{"formula": "reaction AlH(EtCp)* → AlH* + (EtCp)* on Al-terminated Ni2Al3(10-11)", "xc": "r2SCAN+rVV10//rev-vdW-DF2", "remark": "this method puts whole depositions too far uphill", "surface reaction energy ΔE, each adsorbate in its own cell [eV]": -0.77}
{"formula": "reaction AlH3(N(CH3)3)* → AlH3* + N(CH3)3* on Al-terminated γ-TiAl(110) precovered with 19.0 Ti per nm²", "case": "slab area 1.37 × 10⁻¹⁴ cm² per cell", "xc": "harmonic transition-state theory on rev-vdW-DF2", "remark": "this method missed its lab check on clean surfaces' barriers; the surface itself rearranges; the layer rearranges into a lower form than its reference; may be too fast, as any rise to the separated fragments isn't counted", "base-10 logarithm of the reactive sticking coefficient at 300 °C": 0.0}
{"formula": "N on O's site with added H near the interface of amorphous SiO2 on amorphous InGaZnO4", "case": "6.3 Å into the amorphous InGaZnO4 from interface 2", "xc": "hybrid DFT (HSE06)", "remark": "one site in one model; one charge is only metastable; the glass itself may hold the carrier; includes a wider rearrangement of the stack; an unsure charge correction; this method missed its lab check", "ε(+2/+1) − E_VBM, a-InGaZnO4 [eV]": 2.83}
{"formula": "clean Co(0001) surface", "case": "surface Co atom (bonded to 9 Co, and to Cl of the adsorbate; 0.1 Å above the adsorbate-free surface's top heavy atom; one of 6 alike) beside intact adsorbed TiCl4, surface concentration Γ = 1.19 nm⁻²", "xc": "PBEsol ΔSCF on r2SCAN+rVV10 geometries", "remark": "its lab check passed, but had no case like this; about the mean of a spin-split line", "Co 2p3/2 chemical shift referenced to the substrate's own Co 2p3/2 line [eV]": -0.24}
{"formula": "amorphous InGaZnO4 slab bearing 6.9 OH per square nanometer of surface", "case": "band of the bend of OH bonded to Ga and In (the lower in wavenumber of 2 such; one mode per cell) at the reacting site after the step O-H* + SiH3(NiPr2) → O-SiH3* + HNiPr2, computational cell 1.2 nm² in area", "xc": "DFT (PBEsol)", "remark": "such values missed their lab check in r2SCAN+rVV10; one small patch, and a learned potential made the glass; the product may have lower forms; less sure, as it couples to atoms that were held", "band position (harmonic approximation) [cm-1]": 412}
{"formula": "amorphous Ga-Zn mixed oxide with a molar Ga-to-Zn ratio of 1:1", "case": "Ga atom (neighbours O at 1.80, 1.82, 1.85 and 1.98 Å; nearest metal Ga at 2.72 Å; 2.71 Å from the defect) at an O vacancy (charge +2; the missing O was bonded to 2 Ga and 1 Zn; nearest metals Ga at 2.7 Å, Ga at 3.2 Å, Ga at 3.3 Å, Zn at 3.4 Å and Ga at 3.5 Å)", "xc": "LAK on r2SCAN geometries", "remark": "such values missed their lab check; a learned potential made the glass; includes a lasting rearrangement of the glass", "gallium-71 quadrupolar coupling C_Q [MHz]": 31.1, "asymmetry ηQ of the quadrupole coupling tensor": 0.62}
{"formula": "reaction Ti(CH3CH(CH3)O)4* → Ti(CH3CH(CH3)O)3* + CH3CH(CH3)O* on Si-terminated C54-TiSi2(111) precovered with 4.4 I per nm²", "case": "slab area 1.82 × 10⁻¹⁴ cm² per cell", "xc": "rev-vdW-DF2", "remark": "this method missed its lab check on clean surfaces' barriers; the surface itself rearranges; the layer rearranges into a higher form than its reference, and a lower one may exist; any barrier to entering the layer is left out; only an estimate, as no saddle converged", "TS energy vs. gas-phase reactant [eV]": -0.04}
{"formula": "TaN", "sg": "P-6m2", "case": "cleavage through a sheet of interstitial B in the (10-10) plane, WC-type structure, 2.95 B per nm² or 1 per 4 primitive cells of the plane, neutral cell, cut between atomic planes 1.70 Å apart, with N outermost on one side and Ta on the other", "xc": "PBEsol on rescaled r2SCAN geometries", "remark": "not checked against measurements; may be of another magnetic state", "rigid ΔW_sep per B atom (doped minus pure crystal) [eV]": -1.77, "ideal cleavage strength (rigid separation, estimated at the opening where the r2SCAN stress peaks) [GPa]": 59.8, "estimated change in peak cohesive stress (σ_max − σ_max,pure)/σ_max,pure at the r2SCAN peak-traction opening [%]": -5.1}
{"formula": "interstitially incorporated Zr in amorphous Hf41Si11N48", "case": "relaxed from the largest voids, site-averaged", "xc": "PBEsol on r2SCAN geometries", "remark": "not checked against measurements; a learned potential made the glass", "dissolution energy relative to bulk Zr [eV]": -0.54}
{"formula": "an In vacancy with added 3 H near the interface of amorphous HfO2 on amorphous In2O3", "case": "3.0 Å into the amorphous In2O3 from interface 1", "xc": "hybrid DFT (HSE06)", "remark": "one site in one model", "total spin moment in charge state +2 [μB]": 0.00}
{"formula": "Dy2O3", "sg": "Ia-3, #206", "case": "Br_{O}", "xc": "hybrid DFT (HSE06)", "nearest-neighbour Br–Dy distance, charge state +1 [Å]": 2.59, "Br off-site displacement, q = +1 [Å]": 0.47, "nearest-neighbour Br–Dy distance, charge state 0 [Å]": 2.59, "Br off-site displacement, q = 0 [Å]": 0.46, "nearest-neighbour Br–Dy distance, charge state -1 [Å]": 2.59, "Br off-site displacement, q = -1 [Å]": 0.45}
{"formula": "diamond(100)-(2×1), with one H on each dimer atom, after adsorbing 2.0 HCl per nm²", "case": "1.01 nm² cell", "xc": "r2SCAN+rVV10", "remark": "a rebuilt layer, which a real surface needn't reach", "mean atoms-in-molecules (AIM) charge by Bader partitioning for added Cl with C coordination number 1 [e]": -0.33, "d_Cl-C (avg.), added Cl bound to 1 C [Å]": 1.839}
{"formula": "W(CO)6 on fluorinated β-phase Ga2O3(010) with terminal and bridging F densities of 2.9 and 8.7 nm⁻²", "case": "non-dissociative adsorption, θ = 0.73 nm⁻²", "xc": "r2SCAN+rVV10", "remark": "not checked against measurements; the surface is metastable, as it has a lower form", "adsorption energy E_ads (negative = exothermic) [eV]": -1.10}
{"formula": "alpha-cristobalite SiO2 (101) surface carrying 4.9 × 10¹⁴ single silanols/cm²", "case": "band of the torsion of OH bonded to Si (one mode per cell) at the reacting site before the step O-HfCl3* + MeNH2 → O-HfCl2(NHMe)* + HCl (earlier: HfCl4 binds at O-H and loses Cl as HCl), computational cell 1.6 nm² in area", "xc": "DFT (PBEsol)", "remark": "not checked against measurements", "infrared intensity per cell for polarization perpendicular to the surface [km/mol]": 4.5}
{"formula": "HfZrO4", "sg": "Pc", "case": "La on Zr's site next to a vacancy of O, polar orthorhombic phase, Hf and Zr in alternate (001) planes, charge +1, on the O site with 2 Zr at 2.04 to 2.16 Å and 1 Hf at 2.13 Å, atom: O with 2 Hf at 2.10 to 2.22 Å, 1 Zr at 2.17 Å and 1 La at 2.45 Å, 2.4 Å from the defect", "xc": "DFT (r2SCAN)", "ground-state q_Bader(O) [e]": -1.33, "Δq_Bader(O) relative to the pristine bulk [e]": 0.01}
{"formula": "Zr diffusion along the Σ7 (21-30)[0001] symmetric tilt grain boundary in hcp Ru", "xc": "DFT (PBEsol)", "remark": "the same calculation in r2SCAN missed its lab check; may depend on the cell's width", "barrier to zirconium migration by an interstitial or interstitialcy mechanism along [0001] [eV]": 4.26}
{"formula": "zinc-blende SiGe", "sg": "F-43m", "case": "Co on Si's site, an ordered alloy, charge -2, spin 3/2, about Td symmetry, nucleus: Ge with 1 Co at 2.36 Å and 3 Si at 2.39 Å, 2.36 Å from the atom with the most spin, mean of 4 alike", "xc": "r2SCAN on HSE06 geometries", "spin density integrated over the atom's Voronoi cell [electrons]": 0.061}
{"formula": "OsAl", "sg": "Pm-3m, #221", "case": "freestanding 0.85 nm (110) film, 4 atomic layers thick, [001] transport direction, T = 300 K", "xc": "PBEsol on rescaled r2SCAN geometries", "remark": "not checked against measurements", "Sharvin conductance per unit width [G₀/nm]": 11.8, "ballistic conductance per unit cross-sectional area [×10¹⁵ S/m²]": 1.08, "ballistic conductance per unit area relative to bulk": 0.855, "conductivity relative to bulk at the same constant relaxation time": 0.657}
{"formula": "β-Si3N4", "case": "Fe_{i}, q = +1, spin state 2S = 3", "xc": "PBEsol (partly with r2SCAN force constants) + T-matrix", "remark": "not checked against measurements; the defect's scattering is probably a little low; a charged defect's resonance can depend on the cell's size; leaves out scattering by the defect's spin or reorientation; this method makes the pure crystal's conductivity far too high", "lowest resonance frequency of phonon scattering from scattering phase shifts, sharp and broad resonances alike [THz]": 3.6}
{"formula": "wurtzite AlN", "case": "Zr_{Al}-Zr_{Al} associate, charge +1, spin 1/2, about Cs symmetry, nucleus: Al with 4 N at 1.86 to 1.90 Å, 3.15 Å from the atom with the most spin, mean of 2 alike", "xc": "PBEsol on HSE06 geometries", "²⁷Al CQ [MHz]": -3.85, "spin density integrated over the atom's Voronoi cell [electrons]": 0.004}
{"formula": "amorphous InGaZnO_x (In/Ga/Zn molar ratio 1/2/1)", "case": "O atom (bonded to 3 In; 3.22 Å from the defect) at an O vacancy holding one H (charge -1; as H on metal; the missing O was bonded to 2 In, 1 Ga and 1 Zn; nearest metals Zn at 1.9 Å, In at 2.3 Å, In at 2.3 Å, Ga at 2.5 Å and In at 3.4 Å)", "xc": "DFT (r2SCAN)", "remark": "not checked against measurements; a learned potential made the glass; it may ionize in a larger cell; metals trap two of the electrons, and in HSE06 such forms are almost never as stable as charge +1; without the cell's charged background, about 0.2 eV higher per unit of positive charge; with the core hole its sign may differ", "initial-state contribution to the O 1s binding energy shift from the average over O atoms in the defect-free film [eV]": -0.68, "initial-state O 1s core-level binding energy shift relative to the same atom in the defect-free structure [eV]": -0.10}
{"formula": "MnCl2(s)", "sg": "R-3m", "case": "etch reaction MnCl2(s) + 2 CF3COOH(g) → Mn(CF3COO)2(g) + 2 HCl(g)", "xc": "HSE06-D3(BJ)//r2SCAN+rVV10", "remark": "only r2SCAN+rVV10 has a lab check's verdict", "energy change of the overall reaction per etched atom [eV]": 2.80}
{"formula": "single Ag adatom on the bare anatase TiO2(101) surface", "xc": "r2SCAN+rVV10", "remark": "this method missed its lab check on metal adatoms", "E_ads (vs. isolated atom, negative = bound) [eV]": -1.282}
{"formula": "aqueous HO2⁻ etch step that breaks the Si-N bond of the SiCN model cluster Si(CH2SiH3)(OH)2-NHSiH3 but not the etchant's O-O bond", "case": "associative pathway, 3 additional explicit waters, etchant concentration 1 mol/L", "xc": "LC-ωPBE-D3(BJ)/SMD//B3LYP-D4", "remark": "this method missed its lab check; ωB97M-V's Si-N barriers are far below those from measured etch rates", "ΔG‡ at 25 °C (maximum rise in G from the reactants or any prior minimum) [kJ/mol]": 60.3, "log₁₀(k_TST/s⁻¹) per bond (25 °C, [etchant] = 1 M)": 2.2}